Computed values

| Formula | Method | Remark | Electron barrier [eV] | Hole barrier [eV] |
|---|---|---|---|---|
| P4/mmm CoPt(001)/I-42m Cu2ZnGeSe4(001) | r2SCAN+rVV10 with HSE06 band edges | this method failed a lab check: a barrier's change between two metals on one substrate | 0.192 | 0.603 |